A surface Ru atom (bonded to H, 6 Al and 4 Ru, and to Al of the adsorbate; 0.1 Å above the adsorbate-free surface's top heavy atom) beside intact adsorbed AlHMe2 on bare RuAl(110) (coverage 1.00 per nm²) was studied in PBEsol ΔSCF on r2SCAN+rVV10 geometries (remark: its lab check passed, but had no case like this; partly dissociated, with a bond stretched by over 18%; at best metastable, as a reacted form is lower), where its core-level Ru 3d5/2 binding-energy shift (relative to the substrate's own line) equals 0.24 eV. Within PBEsol ΔSCF on r2SCAN+rVV10 geometries, a Ru atom (in C8H10ORu; bonded to 7 C, and to 3 Ru of the surface) of reacted RuCpEt(CO)2 (split into C8H10ORu (on Ru) and CO (on Ru)) on clean Ru(0001) (surface coverage 0.99 nm⁻²) (remark: not checked against measurements; other products may be lower; less sure for a transition metal in a compound) is found to have a core-level Ru 3d5/2 binding-energy shift (relative to Ru bonded to 8 C in gaseous RuCpEt(CO)2, after adding the adsorbate-free surface's work function) of -1.63 eV.